Computed values

Within HSE06 ΔSCF on r2SCAN+rVV10 geometries, a Si atom (bonded to 4 F, and to O of the surface) of intact adsorbed SiF4 on fluorinated monoclinic HfO2(001) with 7.6 × 10¹⁴ bridging F atoms/cm² (coverage 0.95 × 10¹⁴ cm⁻²) (remark: not checked against measurements; one of several forms of this termination; the surface is metastable, as it has a lower form; at best metastable, as a reacted form is lower) is found to have a XPS chemical shift of Si 2p3/2 vs. Si bonded to 4 F in SiF4(g) of -2.04 eV.